## PdNiSn₄ (010) surface in #14, 13.9 Å thick film
r2SCAN+rVV10 results
remark: doubtful: it includes the strain energy of another functional's geometry
surface formation energy: 0.93 J m-2